monoclinic TiIr3O8 (space group C2/m, #12) (+3.6% uniaxial strain parallel to [010]) was studied in PBEsol, where its density of states within about 0.4 eV of the Fermi level equals 0.420 states/eV per atom, its energy relative to the unstrained cell equals 15.06 meV/atom and its uniaxial stress, positive in tension equals 13.25 GPa.